{"compound": "ZnSc₂GeN₄", "space_group": "I4̄", "method": "vdW-DF3-opt1", "remark": "doubtful", "hole mass (harmonic mean over directions) [m_e]": 3.279}
{"compound": "Rb₂LiAgThO₄", "space_group": "Cm", "method": "HSE12", "remark": "doubtful", "hole mass (harmonic mean over directions) [m_e]": 3.070}
{"compound": "In₅GaSe₆", "space_group": "Cm", "method": "DFT-LDA", "hole mass (harmonic mean over directions) [m_e]": 0.437, "energy of mixing from GaSe and InSe in the C2/m structure [meV/atom]": 5.013}
{"compound": "KAuH₂", "space_group": "R3̄m", "method": "GGA-PBEsol", "hole mass (harmonic mean over directions) [m_e]": 0.740, "shear modulus (Hill average) [GPa]": 3.42, "Young's modulus (Hill average) [GPa]": 9.42, "elastic constant C11 [GPa]": 15.83, "elastic constant C12 [GPa]": 9.51}
{"compound": "In2Te5", "space_group": "C2/m", "method": "DFT-LDA", "hole mass (harmonic mean over directions) [m_e]": 0.517, "shear modulus (Hill average) [GPa]": 17.06, "Young's modulus (Hill average) [GPa]": 43.46, "Poisson's ratio (Hill average)": 0.274}
{"compound": "Ca₂HgF₆", "space_group": "Immm", "method": "AM05", "remark": "doubtful", "hole mass (harmonic mean over directions) [m_e]": 3.186}
{"compound": "SnPbSi₂O₈", "space_group": "C2/m", "method": "r2SCAN meta-GGA", "hole mass (harmonic mean over directions) [m_e]": 1.460}
{"compound": "Zr2SnS2Se4", "space_group": "P3m1", "method": "r2SCAN+D3(BJ)", "hole mass (harmonic mean over directions) [m_e]": 0.299}
{"compound": "ordered Mg₀.₄Zn₀.₆S₀.₄Se₀.₂Te₀.₄", "space_group": "Cm", "method": "r2SCAN meta-GGA", "hole mass (harmonic mean over directions) [m_e]": 0.540, "highest zone-centre vibration of the computed cell [cm⁻¹]": 352.2, "energy of mixing from Zn5S2SeTe2 and Mg5S2SeTe2 in the Cm structure [meV/atom]": 25.02}
{"compound": "Al5As2Sb3", "space_group": "Imm2", "method": "r2SCAN meta-GGA", "hole mass (harmonic mean over directions) [m_e]": 0.330}
{"compound": "Sc2S2Se", "space_group": "R-3m", "method": "r2SCAN+D3(BJ)", "hole mass (harmonic mean over directions) [m_e]": 0.937}
{"compound": "CsNa₂SbSe₄", "space_group": "I4̄2m", "method": "GGA-PBEsol", "hole mass (harmonic mean over directions) [m_e]": 1.854, "shear modulus (Hill average) [GPa]": 7.10, "Young's modulus (Hill average) [GPa]": 18.82, "elastic constant C11 [GPa]": 37.51, "elastic constant C12 [GPa]": 18.02, "elastic constant C13 [GPa]": 10.56}